## hexagonal FeTe (P63/mmc)
PBE results
remark: doubtful: it includes the strain energy of another functional's geometry
E_f: 0.07 eV per atom

## WSe2, isolated sheet
rev-vdW-DF2 results
E_f: -0.48 eV per atom